Simulation summary

CH₂CHC(C)O* + O* → CHCHC(C)O* + OH* step on the (321) surface of Mo | harmonic transition-state theory on optB88-vdW//rev-vdW-DF2 (remark: the same calculation in rev-vdW-DF2 missed its lab check on barriers) | log10 of the forward rate constant in s⁻¹ (200 °C, per site at unit coverages): 0.0 | log10 of the forward rate constant in s⁻¹ (300 °C, per site at unit coverages): 2.2 | log10 of the forward rate constant in s⁻¹ (400 °C, per site at unit coverages): 3.7 | log10 of the backward rate constant in s⁻¹ (300 °C, per site at unit coverages): 4.1
dissociation of adsorbed Si₂H₆ into 2 adsorbed SiH₃ on Ru(0001) at a Si precoverage of 11.8 nm⁻², supercell area of 1.02 nm² | harmonic transition-state theory on optB88-vdW//rev-vdW-DF2 (remark: the same calculation in rev-vdW-DF2 missed its lab check on clean surfaces' barriers; the layer has a lower arrangement that the search missed; a lower path, on which other bonds change too, may exist) | log10 of the forward rate constant in s⁻¹ (200 °C): 3.0 | log10 of the forward rate constant in s⁻¹ (300 °C): 4.5 | log10 of the forward rate constant in s⁻¹ (400 °C): 5.5 | log10 of the reaction probability per collision from the gas (300 °C): -7.0
the reaction BF* → B* + F* on Rh(111) | harmonic transition-state theory on optB88-vdW//rev-vdW-DF2 (remark: the same calculation in rev-vdW-DF2 missed its lab check on barriers) | log10 of the forward rate constant in s⁻¹ (200 °C): -14.4 | log10 of the forward rate constant in s⁻¹ (300 °C): -9.6 | log10 of the forward rate constant in s⁻¹ (400 °C): -6.3 | log10 of the backward rate constant in s⁻¹ (300 °C, per site at unit coverages): 7.9